Calculated properties

C49 TiSi2(001) (3.6 Å thick film) was studied in DFT (PBEsol), where its average nearest-neighbor distance ⟨d_NN⟩ equals 2.441 Å, its film thickness t from the outermost nuclear positions equals 1.971 Å and its min. internuclear distance equals 2.362 Å.
A sheet of ZrTiAs2Br2 (P2/m) (1 layer) was studied in PBE+D3(BJ), where its average nearest-neighbor distance ⟨d_NN⟩ equals 2.586 Å, its out-of-plane distance between the outermost atoms equals 3.397 Å, its cell length a equals 3.520 Å and its b lattice parameter equals 6.359 Å.